DFT results

Compound  Space group  System  Theory  Remark  Energy of substitution [eV]
orthorhombic ScCuHfSe₄  #74  substitutional cobalt impurity at the copper site (CoCu), 1 in 4  SCAN+rVV10  doubtful: it includes the strain energy of another functional's geometry  0.38
triclinic ordered Bi₂S₀.₅Te₂.₅  #1  substitutional tin impurity at the bismuth site (SnBi) (site 4 of 4), 1 in 12  LDA  doubtful: it includes the strain energy of another functional's geometry  0.03
WV2O6  P42/mnm  Sn substituting for W, 1 in 4  PBEsol  -  1.48
trigonal MgCd₂STe₂  #156  substitutional indium impurity at the cadmium site (InCd) (next to 3 S and 1 Te), 1 in 8  HSE06  doubtful: it includes the strain energy of another functional's geometry  0.88
HfNb6MoN8  Pmm2  V substituting for Nb (site 3 of 6), 1 in 12  PBEsol  -  0.43
orthorhombic Mg₅Sb  #65  substitutional lithium impurity at the magnesium site (LiMg) (site 2 of 3), 1 in 30  HSE06  doubtful: it includes the strain energy of another functional's geometry  -0.38
trigonal Ta₂TiC₃  #164  substitutional chlorine impurity at the carbon site (ClC) (site 4 of 4), 1 in 24  r²SCAN  -  3.09
tetragonal Mg₄Co  #87  substitutional lithium impurity at the magnesium site (LiMg), 1 in 20  PET-MAD-S 1.6 (machine-learned potential)  -  0.16